Simulation summary

r2SCAN on HSE06 geometries predicts that Mg on Si's site next to N on C's site in 4H-SiC (P63mc) (4H polytype, charge +1, spin 1, on the hexagonal site of C and the quasi-cubic site of Si, about Cs symmetry) has a combined contribution of all carbon atoms to the net spin magnetisation of 1.84 electrons, a combined contribution of all magnesium atoms to the net spin magnetisation of 0.09 electrons, a combined contribution of all nitrogen atoms to the net spin magnetisation of 0.01 electrons and a combined contribution of all silicon atoms to the net spin magnetisation of 0.06 electrons.
r2SCAN on HSE06 geometries predicts that Ni on C's site in C (Fd-3m) (charge 0, spin 1, about C3v symmetry) has a combined contribution of all carbon atoms to the net spin magnetisation of 1.22 electrons and a combined contribution of all nickel atoms to the net spin magnetisation of 0.78 electrons.